{"compound": "(100)-oriented orthorhombic HfZrP surface", "space_group": "Pnnm", "method": "r²SCAN", "remark": "on (100), next to Hf and Zr", "r2SCAN energy of H₂ fragments coadsorbed on neighboring sites [eV]": -2.27}